Calculated properties

r²SCAN gives Ca on AlGaN2(000-1) an interface energy of -0.04 J/m².

r²SCAN gives ScRh3 on ZnO(10-10) an interface energy of -1.20 J/m².